First-principles data

Compound	Symmetry	Theory	Optical absorption per unit volume of a small spherical particle in water between 400 and 700 nm [μm²/μm³]	Optical absorption per unit volume of a small spherical particle in water between 700 and 1350 nm [μm²/μm³]
monoclinic Sc$_4$PtSe$_2$S	P2/m	r2SCAN	20	12
cubic InAuNi$_4$	F$\bar{4}$3m	r2SCAN	23	4.4
orthorhombic Sn$_2$Y	Cmcm	r2SCAN	17	5.1
cubic AuPdZrMg	F$\bar{4}$3m	r2SCAN	24	8.0
monoclinic Y$_6$TeSe$_3$S$_2$	C2/m	r2SCAN	45	7.2
tetragonal MnNbTi$_2$	P4/mmm	r2SCAN	9.2	3.9
hexagonal ZrHfAsP	P6$_3$mc	r2SCAN	16	5.5
hexagonal Ba$_3$NiC$_3$N$_3$	P6$_3$/m	r2SCAN	29	4.3
V3Al2C	P4132	r2SCAN	13	4.7
Nb6AlSn	Pm-3	r2SCAN	11	4.4
NiPd2Zn3	P-3m1	r2SCAN	24	5.9
DyNiAl2 intermetallic	Cmcm	r2SCAN	18	4.8
orthorhombic Cu$_{10}$Ni$_2$Ca	Fmmm	r2SCAN	20	4.3
cubic InIrNiMg	F$\bar{4}$3m	r2SCAN	23	5.5
CaLaBi	I4/mmm	r2SCAN+rVV10	11	7.4
orthorhombic Au$_4$Si	C222$_1$	r2SCAN	15	2.8
orthorhombic AlCo$_2$B$_2$	Cmmm	r2SCAN	16	8.0
orthorhombic PtNiY$_2$Si$_4$	Amm2	r2SCAN	16	7.0
cubic SnAuPdCa	F$\bar{4}$3m	r2SCAN	30	4.2
orthorhombic AuCuRhMg	Pmmm	r2SCAN	18	5.6
Zr3SnC2	P63/mmc	r2SCAN	15	5.5
orthorhombic PtCdPb$_2$O$_6$	Cmmm	r2SCAN	13	7.5
orthorhombic Zn$_3$PdBa$_4$	Pmm2	r2SCAN	33	6.8
tetragonal PtRh$_5$Fe$_4$	P4/mmm	r2SCAN	10	4.2